Computed values

Crystal, Symmetry, Case, Method, Result, experiment
Sc₂SeTe₂, R3m, -, r2SCAN+rVV10, density 5.038 g/cm³; mean distance to the nearest neighbour 2.810 Å; lattice constant a 4.029 Å; lattice constant c 59.65 Å; mean distance from the Sc site to its 6 nearest neighbours 2.866 Å, -
Cd₆OTe₅, P3m1, -, hybrid DFT (HSE06), density 5.727 g/cm³; mean distance to the nearest neighbour 2.677 Å; lattice constant a 4.521 Å; lattice constant c 21.76 Å; mean distance from the O site to its 4 nearest neighbours 2.504 Å, -
intermetallic Fe₄PtPd, F4̄3m, uniaxially strained by -1% along [001], DFT (PBEsol), density 11.88 g/cm³; mean distance to the nearest neighbour 2.473 Å; shortest distance from Pt to its first shell of neighbours 2.737 Å; longest distance from Pt to its first shell of neighbours 2.878 Å; mean transverse strain 0.338 %, -
Fe7Co, I4/mmm, -, DFT (r2SCAN), density 8.056 g/cm³; mean distance to the nearest neighbour 2.459 Å; lattice constant a 4.030 Å; lattice constant c 11.42 Å; mean distance from the Co site to its 8 nearest neighbours 2.457 Å, -
AsCu₃Se₄, Pc, -, DFT (r2SCAN), density 5.733 g/cm³; mean distance to the nearest neighbour 2.380 Å; lattice constant a 6.656 Å; lattice constant b 7.531 Å; lattice constant c 7.273 Å; β of the conventional cell 112.5 °, AsCu3Se4 (I-42m): density 5.61 g/cm³
PtCuO2, P2/m, -, DFT (r2SCAN), density 10.07 g/cm³; mean distance to the nearest neighbour 1.968 Å; lattice constant a 5.677 Å; lattice constant b 3.136 Å; lattice constant c 5.922 Å; β of the conventional cell 114.7 °, -
CoPdAs, Pnma, -, DFT (r2SCAN), density 9.874 g/cm³; mean distance to the nearest neighbour 2.367 Å; lattice constant a 6.500 Å; lattice constant b 3.647 Å; lattice constant c 6.818 Å; shortest distance from Pd to another atom 2.539 Å, -
ordered Zr₀.₅Ti₁.₅B, P1, "P1-type order, 41% pairs of dissimilar atoms", DFT (r2SCAN), density 5.069 g/cm³; mean distance to the nearest neighbour 2.190 Å; lattice constant a 5.601 Å; lattice constant b 5.603 Å; lattice constant c 6.120 Å, -
copper manganese niobium oxide CuMn₂NbO₆, R3, -, hybrid DFT (HSE06), density 5.444 g/cm³; mean distance to the nearest neighbour 1.919 Å; lattice constant a 5.092 Å; lattice constant c 14.76 Å; mean distance from the Cu site to its 6 nearest neighbours 2.419 Å, -
lead molybdenum fluoride PbMoF₆, I4/m, -, DFT (r2SCAN), density 4.274 g/cm³; mean distance to the nearest neighbour 2.021 Å; lattice constant a 6.059 Å; lattice constant c 8.829 Å; shortest distance from Pb to another atom 2.440 Å, -
intermetallic MnCo₂Pb, Fm3̄m, uniaxially strained by +0.75% along [001], DFT (PBEsol), density 11.65 g/cm³; mean distance to the nearest neighbour 2.601 Å; shortest distance from Co to its first shell of neighbours 2.601 Å; longest distance from Co to its first shell of neighbours 2.601 Å; mean transverse strain -0.294 %, -
hafnium palladium sulfide Hf₂PdS₆, P1̄, -, HSE06+D3, density 5.756 g/cm³; mean distance to the nearest neighbour 2.317 Å; lattice constant a 3.405 Å; lattice constant b 6.059 Å; lattice constant c 9.855 Å; mean distance from the Hf site to its 7 nearest neighbours 2.595 Å, -